tetragonal WSi2 (tungsten silicide) (space group I4/mmm), In dissolved, Δμi ≤ 0 and vacancy E_f ≥ 0 as the only bounds on the rich limits, no limits from other compounds by optB86b-vdW on r2SCAN geometries (remark: the same calculation in r2SCAN missed its lab check; may not be converged with the cell's size; this route is in doubt) → W-rich equilibrium activation enthalpy of diffusion via V_Si, with its most stable site as the zero of energy 2.09 eV, equilibrium activation energy Q for diffusion via Si vacancies in the Si-rich limit, measured from its lowest-energy site 2.55 eV
H-terminated Ge(001)-(2×1) except at the reaction site, reaction PH3(g) → PH2* + H* (dissociative adsorption) at the two atoms of one dimer (bare Ge and bare Ge), 2.56 nm² surface cell by transition-state theory on RPBE//r2SCAN+rVV10 (remark: r2SCAN+rVV10 missed its lab check on barriers) → log10 of the rate in s⁻¹ per unoccupied site for gas-phase reactant at 1 Torr crossing the barrier at 300 °C -1.5, log10 of the rate in s⁻¹ per unoccupied site for gas-phase reactant at 1 Torr crossing the barrier at 400 °C -1.0, log10 of the rate in s⁻¹ per unoccupied site for gas-phase reactant at 1 Torr crossing the barrier at 500 °C -0.5, log10 of the rate constant in s⁻¹ from the adsorbed state at 300 °C 5.7, log10 of the rate constant in s⁻¹ from the adsorbed state at 400 °C 6.7, log10 of the rate constant in s⁻¹ from the adsorbed state at 500 °C 7.4